NaY₂OsO₆ (P2₁/c, monoclinic) / r²SCAN / principal component of the electric field gradient at the osmium site: -5.48 ×10²¹ V/m² / EFG asymmetry parameter η at the Os site: 0.92 / unsigned quadrupole coupling constant (QCC) of Os: 114 MHz / highest pure quadrupole resonance frequency of osmium: 64.5 MHz